a-InGaZnO4 (6.9 OH/nm²), band of the bend of OH bonded to two Zn (mixed with the bend of OH bonded to Ga; the higher in wavenumber of 2 such; one mode per cell) at the reacting site before the step O-H* + O-SiH2(NHtBu)* → (O)2SiH2* + tBuNH2 (earlier: SiH2(NHtBu)2 binds at O-H and loses NHtBu as tBuNH2), simulation cell of 1.2 nm²
functional: DFT (PBEsol)
remark: not checked against measurements; one small patch, and a learned potential made the glass; rough, from few k-points
IR intensity per cell summed over both in-plane directions: 140 km/mol

(0001)-oriented β-Si3N4 with 6.0 NH2 and 6.0 NH surface species per nm², band of the N-C stretch of CH2 bonded to C and N (mixed with the C-C stretch of CH3 bonded to C; rock of CH3 bonded to C; the lower in wavenumber of 2 such; one mode per cell) at the reacting site after the step N-H* + Hf(NEtMe)4 → N-Hf(NEtMe)3* + HNEtMe, simulation cell of 1.5 nm²
functional: rev-vdW-DF2
remark: not checked against measurements; the product may have lower forms
IR band intensity per simulation cell (electric field along the surface normal): 0.5 km/mol